Calculated properties

Crystal & System & Method & Remark & Result \\
\hline
pristine Ru(0001) & reaction C2H3O2* + NH3 → AcOH + NH2* at a full inhibitor layer of acetic acid (bound by AcOH → C2H3O2* + ½ H2; 7.6 per nm²), 1.57 nm² slab cell, gas phase at 10 Pa & transition-state theory on r2SCAN+rVV10 & this method missed its lab check on layers' densities and losses; includes a rearrangement of the surface & log10 of the net rate per site in s⁻¹ at 150 °C, ignoring competing reactions -9.5; log10 of the net rate per site in s⁻¹ at 250 °C, ignoring competing reactions -7.4; log10 of the net rate per site in s⁻¹ at 350 °C, ignoring competing reactions -6.1; log10 of the net rate per site in s⁻¹ at 450 °C, ignoring competing reactions -5.1 \\
methylated amorphous SiO₂ with 2.8 Si-CH₃/nm² and 1.4 OH/nm² (model of SiOCH) & reaction O-H* + Ru(tmm)(CO)3 → O-Ru(CO)3(tmm·H)* (Ru(tmm)(CO)3 = tricarbonyl(trimethylenemethane)ruthenium) at a full inhibitor layer of bis(dimethylamino)dimethylsilane (bound by SiMe2(NMe2)2 + H* → SiC4H12N* + C2H7N; 0.7 per nm²), 1.45 nm² slab cell, gas phase at 10 Pa & transition-state theory on HSE06-D3(BJ)//r2SCAN+rVV10 & not checked against measurements; one patch of a glass that a learned potential made; the product can fall back, so it assumes a further step that takes 1 s; the slab may have a lower form; with estimated vibrations & log10 of the net rate per site in s⁻¹ at 150 °C, ignoring competing reactions -20.0; log10 of the net rate per site in s⁻¹ at 250 °C, ignoring competing reactions -18.8; log10 of the net rate per site in s⁻¹ at 350 °C, ignoring competing reactions -18.0 \\
bare W(110) & reaction SiMe2(nOct)(NMe2) → C12H28NSi* + H* (by C-H scission; SiMe2(nOct)(NMe2) = (dimethylamino)dimethyl(octyl)silane), 1.48 nm² cell, gas at 10 Pa & transition-state theory on rev-vdW-DF2//r2SCAN+rVV10 & this method missed its lab check on sticking probabilities; crowded by its periodic images & log10 of the net rate per site in s⁻¹ at 150 °C, ignoring competing reactions 4.2; log10 of the net rate per site in s⁻¹ at 250 °C, ignoring competing reactions 4.2; log10 of the net rate per site in s⁻¹ at 350 °C, ignoring competing reactions 4.2; log10 of the net rate per site in s⁻¹ at 450 °C, ignoring competing reactions 4.1 \\
amorphous Si₃N₄ film surface with NH₂ and NH site densities of 4.3 and 4.3 nm⁻², respectively & reaction [C5H9O2]* + Mo(CO)6 → [C5H9O2]Mo(CO)5* + CO at a full inhibitor layer of pivalic acid (bound by tBuCOOH + NH2* → C5H9O2* + NH3; 3.4 per nm²), 1.16 nm² slab cell, gas phase at 10 Pa & transition-state theory on rev-vdW-DF2//r2SCAN+rVV10 & not checked against measurements; from a constrained structure, not a true saddle; its edge-sharing tetrahedra may be unusually reactive; one patch of a glass that a learned potential made; the slab has a lower form; with estimated vibrations & log10 of the net rate per site in s⁻¹ at 150 °C, ignoring competing reactions -20.0; log10 of the net rate per site in s⁻¹ at 250 °C, ignoring competing reactions -16.3; log10 of the net rate per site in s⁻¹ at 350 °C, ignoring competing reactions -13.7 \\
amorphous HfO2 with 6.7 OH per nm² & reaction O-H* + MoCl5 → O-MoCl4* + HCl at a full inhibitor layer of 3-hexyne (bound by hexyne + H* → C6H11*; 2.5 per nm²), 1.19 nm² cell, gas at 10 Pa & transition-state theory on r2SCAN+rVV10 & not checked against measurements; an unconfirmed saddle; one patch of a glass that a learned potential made; the adsorbed precursor is ionized, so this holds only at about one per cell; with estimated vibrations & log10 of the net rate per site in s⁻¹ at 250 °C, ignoring competing reactions 1.6; log10 of the net rate per site in s⁻¹ at 400 °C, ignoring competing reactions 1.0; log10 of the net rate per site in s⁻¹ at 550 °C, ignoring competing reactions 0.7 \\
pristine TiN(100) & reaction [C5H7O2]* + Mo(NMe2)4 → NMe2* + [C5H7O2]Mo(NMe2)3* (Mo(NMe2)4 = tetrakis(dimethylamido)molybdenum) at a full inhibitor layer of acetylacetone (enol) (bound by Hacac → C5H7O2* + ½ H2; 3.4 per nm²), less one molecule per cell,, 1.78 nm² slab cell, gas phase at 10 Pa & transition-state theory on optB88-vdW//r2SCAN+rVV10 & not checked against measurements; an unconfirmed saddle; other bonds change too; the product can fall back, so it assumes a further step that takes 1 s; with estimated vibrations & log10 of the net rate per site in s⁻¹ at 150 °C, ignoring competing reactions -27.3; log10 of the net rate per site in s⁻¹ at 250 °C, ignoring competing reactions -23.4; log10 of the net rate per site in s⁻¹ at 350 °C, ignoring competing reactions -21.3 \\
bare Cu(111) & reaction RuO4 → RuO3* + O* at a full inhibitor layer of pyridine (bound by pyridine → C5H4N* + ½ H2; 4.7 per nm²), less one molecule per cell,, 1.48 nm² cell, gas at 10 Pa & transition-state theory on rev-vdW-DF2//r2SCAN+rVV10 & not checked against measurements; the product can fall back, so it assumes a further step that takes 1 s; with estimated vibrations & log10 of the net rate per site in s⁻¹ at 150 °C, ignoring competing reactions -3.8; log10 of the net rate per site in s⁻¹ at 250 °C, ignoring competing reactions -2.9; log10 of the net rate per site in s⁻¹ at 350 °C, ignoring competing reactions -2.3 \\
non-crystalline Al₂O₃ with 7.2 surface OH groups per square nanometer & reaction tBuCOOH → O2CtBu* + H* (by O-H scission; tBuCOOH = pivalic acid), 1.11 nm² slab cell, gas phase at 10 Pa & transition-state theory on ωB97M-V//r2SCAN+rVV10 & r2SCAN+rVV10 missed its lab check on sticking probabilities; includes a surface proton's move; one patch of a glass that a learned potential made; the product can fall back, so it assumes a further step that takes 1 s; the slab has a lower form; with estimated vibrations & log10 of the net rate per site in s⁻¹ at 150 °C, ignoring competing reactions 1.5; log10 of the net rate per site in s⁻¹ at 250 °C, ignoring competing reactions 1.1; log10 of the net rate per site in s⁻¹ at 350 °C, ignoring competing reactions -1.0; log10 of the net rate per site in s⁻¹ at 450 °C, ignoring competing reactions -2.8 \\